crystal  symmetry  case  theory  density of states within about 0.2 eV of the Fermi energy [states/eV per atom]
Ti2TaMo6  C2/m  (010) face, 19.8 Å thin film  r²SCAN  0.869
Hf2As  P-62m  (10-10) face, 12.5 Å thin film  DFT-LDA  0.715
Hf2TaNi  P4/mmm  (110) surface, 11.0 Å film  r2SCAN+rVV10  0.918
La3CoBi  I4/mcm  (100) face, 14.9 Å thin film  WC  0.775